Computed values

Q: What does HSE give for RbAuPSeS2 in C2/m?
A: The theoretical band gap is 2.30 eV.

Q: What does r²SCAN give for CaMg₄ in I4/m?
A: The quadrupole coupling size (Mg) is 0.903 MHz and the highest NQR line (Mg) is 0.247 MHz.

Q: What does r²SCAN+U+rVV10 give for H₁₂N₆NiO₄ in C2/m?
A: The net moment is 0.09 μB/atom.

Q: What does r²SCAN give for Rh2ZnAl in P4/mmm?
A: The permittivity at 633 nm (ε1) is -0.58 and the permittivity at 633 nm (ε2) is 15.

Q: What does r²SCAN give for CdO₆SiTe in P3̄1c?
A: The electron mass (in the ab plane) is 0.32 m_e and the electron mass (along c) is 0.45 m_e.

Task: estimate the r²SCAN result for IrLa₅Sn₂ in Pbam.
Answer: unscreened plasma energy of free electrons 1.79 eV, least unscreened plasma energy over polarisations 1.44 eV, lowest plasmon 11.99 eV, sunlight absorbed by an opaque piece 50 %, daylight through a 10 nm film 32 % and width of hyperbolic range 0.00 eV

Q: What does r²SCAN give for CaGdO₂ in R3̄m?
A: The Curie Weiss temperature is -139 K.

Q: What does HSE give for Ni₂PdSe₄ in Fd3̄m?
A: The theoretical band gap is 0.00 eV.

Task: estimate the HSE result for C₄H₉N₃O₆ in P1.
Answer: theoretical band gap 5.56 eV

Q: What does HSE give for Ac₂O₄Pt in Cmce?
A: The theoretical band gap is 1.63 eV.

Task: estimate the r²SCAN+rVV10 result for AcLi₂Te₄Y in P2/m.
Answer: electron mass (along c) 0.38 m_e, electron mass (along b) 0.44 m_e and electron mass (normal to the bc plane) 0.58 m_e

Task: estimate the r²SCAN result for Dy₃Zn₁₁ in Immm.
Answer: reflectance (450 nm) 58 %, reflectance (550 nm) 55 %, reflectance (633 nm) 63 % and reflectance (650 nm) 64 %

Task: estimate the r²SCAN result for OZr₂ in P4₂/mnm.
Answer: colour CIELAB (L*) 74, colour CIELAB (a*) 1, colour CIELAB (b*) -1 and colour CIELAB (C*) 1

Q: What does r²SCAN + spin-orbit coupling give for ThZrF8 in P21/c?
A: The valence spin splitting is 0.00 meV, the valence spin splitting coefficient α is 0.00 eV Å, the conduction spin splitting is 0.00 meV and the conduction spin splitting coefficient α is 0.00 eV Å.

Task: estimate the r²SCAN result for EuO₈Sr₂V₂ in R3̄m.
Answer: field gradient Vzz (Sr) -11.0 ×10²¹ V/m², field gradient's asymmetry (Sr) 0.00, quadrupole coupling size (Sr) 80.8 MHz, highest NQR line (Sr) 13.5 MHz, field gradient Vzz (Eu) -25.5 ×10²¹ V/m² and field gradient's asymmetry (Eu) 0.00

Q: What does r²SCAN give for Mg₂Ni in I4/mcm?
A: The electrons per atom (filled shells, Ni 3d) is 9.1 and the band centre from the Fermi level (filled shells, Ni 3d) is -1.56 eV.